Computed values

Compound, Space group, Case, Method, Remark, Result
gas-phase conversion of Ru(OH)₂Cl₂ to Ru(OH)₃Cl via protonolysis by H₂O with release of HCl, -, -, PW6B95-D3(BJ)//ωB97X-D3(BJ), the same calculation in ωB97M-V missed its lab check on activation energies; the saddle lies below the separated products, enthalpic barrier at 298 K from infinitely separated reactants along the singlet reaction path -5.1 kJ/mol
amorphous SiBCN containing 8 atomic percent hydrogen (modeled as Si₂₈B₂₄N₅₄C₈H₁₀), -, "reaction B-C + CH3OH → B-OCH3 + H-C of one molecule with one B-C bond, at one 1.6 Å bond picked as typical, with the attacked B bonded to 2 N and 1 C, and the leaving C to 4 B at angles of 108°, 118° and 119° to the bond, at the transition state", r²SCAN+rVV10, the glass is a bond-switching model, net Bader charge of the boron atom under attack 2.23 e; Bader charge q(C) of the leaving atom -2.29 e; Bader charge on the O atom of the molecule -1.25 e; Bader charge q(H) of the transferred atom 0.42 e
polar Pca2₁ Hf₀.₅Zr₀.₅O₂ with anion-site N at 3.12% and charge-compensating O vacancies at 1.56% of the O sites, -, "epitaxial constraint: polar phase (111), biaxial strain +2%, orientation of lowest energy for this phase, 1 SQS, Hf₁₆Zr₁₆O₆₁N₂", HSE06 on r²SCAN+rVV10 geometries, not checked against measurements, theoretical energy gap (counting any defect levels) 4.64 eV
the reaction Ni(tmeda)(CH3)Cl* → Ni(tmeda)Cl* + CH3* on Al-terminated Ni2Al3(10-11), -, tmeda: tetramethylethylenediamine, harmonic transition-state theory on r²SCAN+rVV10//rev-vdW-DF2, the same calculation in rev-vdW-DF2 missed its lab check on barriers, "log10 of the reverse rate constant in s⁻¹ at 300 °C, per site at unit coverages 2.0"
WOCl₄ on Si-terminated tetragonal WSi₂(112) with 5.6 preadsorbed I atoms per nm², -, A = 1.24 nm², rev-vdW-DF2, "this method missed its lab check on clean surfaces; the surface itself rearranges; the layer rearranges into a higher form than its reference, and a lower one may exist; the layer has a lower arrangement that the search missed; may include a further rebuilding of the surface", adsorption energy ΔE_ads (exothermic negative) -0.72 eV
the aqueous reaction H2O2 + Ga(OH)2(NHGaCl2(H2O))(H2O) → GaCl2(OOH)(H2O) + Ga(OH)2(NH2)(H2O), -, "undissociated molecules at 1 mol/L in pure water, no explicit solvent", r²SCAN-D4/SMD//B3LYP-D4, checked against only a few measurements, reaction free energy at 25 °C 11.1 kJ/mol
SnF₄(001) slab, -, "ligand transfer F* + SiCl3(CH3) → Cl* + SiFCl2(CH3), which hands Cl to a top Sn atom (originally bonded to 6 F), cell area 1.65 nm²", r²SCAN+rVV10, -, "zero-point correction to the activation barrier from the adsorbed state 0.00 eV; ZPVE correction to the saddle-point energy relative to isolated reactants 0.02 eV; ΔZPE_ads (before reaction) 0.02 eV; zero-point correction to ΔE_r, non-interacting reactants to non-interacting products 0.01 eV"
gas-phase ion-pair formation e⁻ + HfMe(NMe2)2 → HfMe(NMe2)⁻ + NMe2⁺ (rearranged) + e⁻, -, -, r²SCAN-D4//ωB97X-D3(BJ), not checked against measurements, thermochemical reaction threshold ΔE(0 K) 9.64 eV
β-Si3N4(0001) with 6.0 NH2 and 6.0 NH per nm², -, "reaction N-SiH2(NEt2)* + NH2 → N-SiH2(NH2)* + NEt2 (ligand's substitution by a radical; following N-H* + SiH2(NEt2)2 → N-SiH2(NEt2)* + HNEt2; the grafted Si is bonded to one NH of the surface), 1.50 nm² cell", transition-state theory on HSE06-D3(BJ)//r²SCAN+rVV10 with a ωB97M-V cluster correction, not checked against measurements, "base-10 logarithm of the rate constant (s⁻¹) at 300 °C, with the start of the path as the reference state 8.2; base-10 logarithm of the rate constant (s⁻¹) at 400 °C, with the start of the path as the reference state 8.6"
Ga7AlAs8, F-43m, "Zn on Ga's site, an ordered alloy, on the 24g site with 4 As neighbours at a mean 2.46 Å, with the pure elements as reservoirs", rev-vdW-DF2 with HSE06 band edges, not checked against measurements, formation energy ΔE_f with the Fermi level at the center of the bandgap 0.28 eV; favoured charge state with the Fermi energy at the middle of the band gap -1 e
Ni₃Si, "Pm3̄m, No. 221", "Cd diffusion by exchange with a vacancy, substitutional on the Ni site, paired with V_Ni", PBEsol on r²SCAN geometries, not checked against measurements; an upper bound; activation energies built on it missed their lab check, "migration energy for three-dimensional diffusion 1.27 eV; highest saddle-point energy for solute jumps, relative to the most stable solute–vacancy pair 0.36 eV"
a single Sn adatom at a B step (with a triangular microfacet) of Zn(0001), -, -, transition-state theory on RPBE with r²SCAN+rVV10's prefactor, the same calculation in r2SCAN+rVV10 missed its lab check on barriers, "interlayer mass-transport rate per path, hopping mechanism, downward, at 25 °C 7.6 s⁻¹; interlayer mass-transport rate per path, hopping mechanism, downward, at 100 °C 1600 s⁻¹; interlayer mass-transport rate per path, hopping mechanism, downward, at 250 °C 680000 s⁻¹; interlayer mass-transport rate per path, hopping mechanism, downward, at 400 °C 2e+07 s⁻¹"
Ir, "Fm3̄m, No. 225", "cleavage fracture on a (111) plane decorated with Mn_Ir substitutional defects, Mn areal density 3.91 nm⁻², i.e. 1 per 4 in-plane primitive cells, uncharged cell, interlayer spacing 2.22 Å at the cut", r²SCAN, -, decohesion energy for complete rigid separation 5.090 J/m2
interstitial-type O defect near the boundary of non-crystalline Al₂O₃ on non-crystalline InGa₃Zn₂O₈, -, "depth of 6.9 Å in amorphous InGa₃Zn₂O₈ from interface 2, 2 O neighbor(s) in charge state +2, 1 Ga and 2 In neighbor(s) in charge state -2", r²SCAN, one site in one model; includes a wider rearrangement of the stack; the defect moves or rebonds away from this site; its depth differs with its charge; the same calculation in HSE06 missed its lab check, 0/-2 trap level above the valence band edge of amorphous InGa₃Zn₂O₈ 0.66 eV
single H substituting for one O in amorphous In–W oxide of composition In:W = 14:1, -, "E_F = E_C, with ½O₂ and ½H₂ as reference states", HSE06, "a learned potential made the glass; not checked against measurements; single trapped electrons weren't searched, and may be lower in hybrids; some of its traps are shallow in r2SCAN, and may ionise in a larger cell; at some sites another trap is over 1 eV lower", standard deviation of the site-dependent formation energy for the charge state q = -1 0.65 eV
gas-phase conversion of WHF₅ to WH₂F₄ via protonolysis by H₂ with release of HF, -, -, PBE0-D3(BJ)//ωB97X-D3(BJ), the same calculation in ωB97M-V missed its lab check on transition metals' reaction enthalpies, Δ_rH(298 K) 71.8 kJ/mol
otherwise H-terminated Si(110), -, "band of the symmetric Sn-Cl stretch of Cl bonded to Sn (mixed with the motion of the slab's own bonds; 2 modes per cell) at the reacting site after the step SnCl4(g) → SnCl3* + Cl* (at two bonded surface atoms (bare Si and bare Si)), simulation cell of 1.3 nm²", rev-vdW-DF2, the product may have lower forms, average length of the stretching bonds 2.368 angstrom
the transition state in the aqueous cleavage of the Si-Si bond of SiH3-SiH3 (a cluster model of silicon) by water, -, "no further explicit waters, etchant at 1 mol/L, direct path with no adduct; at this point: Si-O forms, Si-Si breaks and H transfer", B3LYP-D4/C-PCM, -, length of the Si–Si bond to the leaving group 2.988 angstrom; magnitude of the imaginary vibrational frequency 309 cm^-1; incipient Si–O bond length 1.804 angstrom; ∠(incoming group···central atom–leaving group) 76 °
HCO on CH₂CHCHCH₂-precovered Ru(0001) (2.0 CH₂CHCHCH₂/nm²), -, A = 1.02 nm², RPBE//rev-vdW-DF2, the same calculation in rev-vdW-DF2 missed its lab check on clean surfaces; an adsorbed state may be short-lived, "formation energy relative to CH₄(g), H₂O(g) and H₂(g) 1.83 eV"
AlH3(N(CH3)3) adsorbed on Al/Ni-terminated NiAl(110) precovered with 1.2 iPr-dad per nm², -, "1.64 nm² cell, iPr-dad: 1,4-diisopropyl-1,4-diazabutadiene", rev-vdW-DF2, -, shortest adsorbate-to-substrate Al–Ni bond distance 2.41 angstrom; nearest-neighbour distance from adsorbate Al to surface Al 2.88 angstrom; shortest adsorbate-to-substrate H–Ni bond distance 1.56 angstrom; r(Al–N) within the adsorbate 2.12 angstrom; r(C–N) within the adsorbate 1.49 angstrom; d_max(Al-H) within the adsorbate 1.85 angstrom
"(0001)-oriented wurtzite-phase ZnO, surface-hydroxylated to 5.6 bridging OH groups/nm²", -, "surface Zn atom (bonded to 3 O, and to O of the adsorbate; 1.3 Å below the adsorbate-free surface's top heavy atom) beside the adsorbed product of the step O-H* + Sn(OMe)4 → O-Sn(OMe)3* + MeOH, 0.92 nm⁻² coverage", r²SCAN+rVV10, the slab has an unscreened polarization field; the product may have lower forms, shortest Zn–O bond 1.97 angstrom; length of the longest zinc–oxygen bond 2.01 angstrom; Zn(surface)-O(adsorbate) bond distance 2.01 angstrom
hydroxylated α-Al₂O₃(0001) (15.3 bridging OH nm⁻²), -, "reaction O-Si(SiCl3)Cl2* + H2O → O-Si(SiCl3)Cl(OH)* + HCl (co-reactant's ligand exchange; following O-H* + Si2Cl6 → O-Si(SiCl3)Cl2* + HCl; the grafted Si is bonded to one O and two OH of the surface; SiCl3 = trichlorosilyl), simulation cell of area 1.37 nm²", HSE06-D3(BJ)//r²SCAN+rVV10, r2SCAN+rVV10 missed its lab check on barriers; the saddle may be that of another motion, transition-state energy above the adsorbed reactants 0.51 eV; relative energy of the TS (separated reactants = 0) -0.23 eV; reverse barrier from an intermediate 0.53 eV; maximum rise in energy from any state to a later one on the full reaction and desorption profile 0.80 eV
amorphous In-Ga-Zn-O (In:Ga:Zn = 2:1:2), -, "O atom (bonded to 3 In and 1 Ga; 3.33 Å from the defect) at an O vacancy (charge 0; the missing O was bonded to 3 In and 1 Zn; nearest metals In at 1.7 Å, Zn at 1.8 Å, In at 2.1 Å, In at 2.6 Å and Zn at 3.5 Å)", HSE06 on r²SCAN geometries, such values missed their lab check; a learned potential made the glass, ¹⁷O quadrupolar coupling constant C_Q -4.66 MHz
N-vacancy defect near the interface between Al₂O₃ and GaN(0001), -, "N-face GaN(0001̄)/Al₂O₃, interface no. 2, 6.2 Å on the GaN side", r²SCAN, one site in one model; the same calculation in HSE06 missed its lab check, thermodynamic charge transition level ε(+1/0) referenced to the GaN valence band maximum 2.34 eV